{"formula": "ruthenium monosilicide (RuSi)", "sg": "Pm-3m", "case": "substitutional Sc on the Si site, rich limits set by the pure elements or spontaneous vacancies, ignoring other compounds", "xc": "DFT (r2SCAN)", "remark": "not checked against measurements", "solution energy (Ru-rich, Sc from bulk Sc) [eV]": -1.41, "solution energy (Si-rich, Sc from bulk Sc) [eV]": -1.14}
{"formula": "host oxygen atom close to the Si4O5N2/Si(001) interface", "case": "0.6 Å into the Si from interface 2, total charge +1, reaction: H in a bond of the channel → H on the interface's O", "xc": "r2SCAN + harmonic transition-state theory", "remark": "one path at one site in one model; an end point may not be fully relaxed; only H's modes are counted; no tunnelling; not checked against measurements", "kinetic isotope effect on the reverse rate, hydrogen over deuterium (at 125 °C)": 4.1, "kinetic isotope effect on the reverse rate, hydrogen over deuterium (at 400 °C)": 2.3}
{"formula": "reaction of adsorbed BH3 with adsorbed Cl to give adsorbed BH2 and adsorbed HCl on Ir(111) pre-covered with 7.8 Cl atoms per nm²", "case": "1.03 nm² cell", "xc": "RPBE//rev-vdW-DF2", "remark": "the layer rearranges into a higher form than its reference, and a lower one may exist; an adsorbed state may be short-lived; the search may have missed a lower arrangement of the layer; further bonds break past the saddle", "reverse activation barrier from the separately adsorbed products [eV]": 1.32}
{"formula": "monoclinic ZrO2", "sg": "P21/c", "case": "S on O's site, charge +3, spin 1/2, on the O site with 3 Zr at a mean 2.09 Å, about C1 symmetry, nucleus: S with 1 O at 1.64 Å and 4 Zr at 2.52 to 3.09 Å, part of the defect and with the most spin", "xc": "DD-PBE0 on HSE06 geometries", "remark": "this charge is never the stable one; the sign means little, as η is near 1", "quadrupole coupling eQVzz/h of ³³S [MHz]": 44.7}
{"formula": "a single O adatom on W(100)", "xc": "transition-state theory on r2SCAN+rVV10", "remark": "this method missed its lab check on barriers; the slab's magnetism may be an artefact", "rate per path of hopping in the easiest direction (25 °C) [s⁻¹]": 2.3, "rate per path of hopping in the easiest direction (100 °C) [s⁻¹]": 850, "rate per path of hopping in the easiest direction (250 °C) [s⁻¹]": 730000, "rate per path of hopping in the easiest direction (400 °C) [s⁻¹]": 3e+07}
{"formula": "Pca2₁ ZrO2 with Sr on 3.12% and Mo on 3.12% of the cation sites", "case": "stress-free, one quasi-random Zr30SrMoO64 cell, uniform polarization reversal through the tetragonal structure", "xc": "DFT (PBEsol)", "remark": "not checked against measurements", "switching barrier [meV per formula unit]": 26.8, "energy of the reversed state relative to the start, with the dopants left in place [meV per formula unit]": -6.8, "spontaneous polarization (half the charge switched along c) [μC/cm²]": 52.8}
{"formula": "N on O's site with added H near the interface of amorphous Al2O3 on β-Ga2O3(-201)", "case": "3.3 Å into the β-Ga2O3 from interface 1", "xc": "hybrid DFT (HSE06)", "remark": "one site in one model; the passivant doesn't stay bonded at the defect; its depth differs with its charge; this method missed its lab check", "isotropic N-14 hyperfine coupling of the atom with the most spin (charge state +4) [MHz]": 32.4}
{"formula": "HCOOH adsorbed on Ru(0001) precovered with 1.3 chd per nm²", "case": "1.59 nm² cell, chd: 1,3-cyclohexadiene", "xc": "RPBE//rev-vdW-DF2", "remark": "the same calculation in rev-vdW-DF2 missed its lab check on clean surfaces; the search may have missed a lower arrangement of the layer", "adsorption energy (negative if bound) [eV]": -0.01}
{"formula": "amorphous 1:1:4 indium-gallium-zinc oxide", "case": "O atom (neighbours Ga at 1.90 Å (which has 4 O), Zn at 2.03 Å (4 O), Zn at 2.14 Å (4 O), In at 2.17 Å (4 O)), defect-free, quenched sample 6, 1 eV broadening, energy scale calibrated to ZnO's measured peak", "xc": "LAK with a full core hole on r2SCAN geometries", "remark": "not checked against measurements; a learned potential made the glass", "peak cross-section of the O K-edge absorption (1st of 3 peaks) [Mb]": 1.28, "peak cross-section of the O K-edge absorption (2nd of 3 peaks) [Mb]": 0.84, "peak cross-section of the O K-edge absorption (3rd of 3 peaks) [Mb]": 0.40}
{"formula": "reaction Ti(CH3)* + H* → Ti* + CH4* on Si/Ti-terminated C54-TiSi2(131) (axes a < b < c)", "xc": "rev-vdW-DF2", "remark": "the saddle is only one stage's, and another may be higher; DFT didn't follow the whole path", "Ti-C distance in the transition state (breaking bond) [Å]": 2.11, "C-H distance in the transition state (forming bond) [Å]": 1.58, "magnitude of the transition state's imaginary frequency (rigid slab) [cm-1]": 1031, "net Bader charge on the adsorbate in the transition state [e]": 0.65, "zero-point correction to the forward barrier [eV]": -0.02}
{"formula": "α-cristobalite SiO2(101) with 4.9 single silanols per nm²", "case": "reaction La-O-H* + GaMe3 → La-O-GaMe2* + CH4 (next cycle's ligand exchange; following O-H* + LaCp3 → O-La(C5H5)2* + CpH and then O-La(C5H5)2* + H2O → O-La(C5H5)(OH)* + CpH and then O-La(C5H5)(OH)* + H2O → O-La(OH)2* + CpH; the grafted La is bonded to two O and two OH of the surface), 1.63 nm² cell", "xc": "transition-state theory on HSE06-D3(BJ)//r2SCAN+rVV10", "remark": "r2SCAN+rVV10 missed its lab check on barriers; the starting surface has a lower form", "log10 of the rate of crossing the barrier in s⁻¹ (from the gas at 1 Torr, per free site, 300 °C)": -0.2, "log10 of the rate of crossing the barrier in s⁻¹ (from the gas at 1 Torr, per free site, 400 °C)": -0.1, "log10 of the rate constant of crossing the barrier in s⁻¹ (from the adsorbed state, 100 °C)": -4.3, "log10 of the rate constant of crossing the barrier in s⁻¹ (from the adsorbed state, 200 °C)": -0.6, "log10 of the rate constant of crossing the barrier in s⁻¹ (from the adsorbed state, 300 °C)": 1.7, "log10 of the rate constant of crossing the barrier in s⁻¹ (from the adsorbed state, 400 °C)": 3.4}
{"formula": "an O vacancy with added H near the interface of amorphous ZrO2 on amorphous Al2O3", "case": "5.4 Å into the amorphous ZrO2 from interface 1", "xc": "DFT (r2SCAN)", "remark": "one site in one model; the passivant doesn't stay bonded at the defect; includes a wider rearrangement of the stack; the same calculation in HSE06 missed its lab check", "transition level above valence band of amorphous ZrO2 (+3/+1) [eV]": 2.28}
{"formula": "Ge DB backed by three O atoms near the Ge(001)/GeO2 interface", "case": "3.7 Å into the amorphous GeO2 from interface 2, total charge 0, reaction: Ge• + HF → Ge-F + H", "xc": "LC-ωPBE + transition-state theory with a kT/h prefactor", "remark": "one path at one site in one model; the path isn't fully converged; not checked against measurements", "log10 of the zero-point-corrected forward rate per second (at 125 °C)": -8.0, "log10 of the zero-point-corrected forward rate per second (at 400 °C)": 0.8, "log10 of the zero-point-corrected reverse rate per second (at 125 °C)": 2.3, "log10 of the zero-point-corrected reverse rate per second (at 400 °C)": 6.9}
{"formula": "β-Si3N4", "sg": "P63/m", "case": "Al on Si's site next to Al on Si's site, in its lowest form at each charge", "xc": "hybrid DFT (HSE06)", "remark": "not checked against measurements", "relaxation volume (charge -1, Fermi level at the valence band top) [Å³]": 9.5, "relaxation volume (charge -1, Fermi level at the conduction band bottom) [Å³]": 7.3}
{"formula": "one C atom on suspended graphene containing a double vacancy with its 4 rim C atoms replaced by N", "xc": "HSE06-D3(BJ) on r2SCAN+rVV10 geometries", "remark": "barely checked against measurements", "binding energy (at its deepest site, against the free atom, positive if bound) [eV]": 5.33, "energy relative to an adatom on the pristine sheet (at its deepest site) [eV]": -4.37}
{"formula": "B penetration into Rh(110)", "case": "1.6 B atoms/nm², from its most stable site up to 2.15 Å deep to that 2.15 to 4.3 Å deep", "xc": "r2SCAN+rVV10 + harmonic transition-state theory on rescaled rev-vdW-DF2 geometries and vibrations", "remark": "not checked against measurements; a host atom moved far off its site", "log10 of the rate constant in s⁻¹ (200 °C)": -10.6, "log10 of the rate constant in s⁻¹ (300 °C)": -6.6, "log10 of the rate constant in s⁻¹ (400 °C)": -3.7}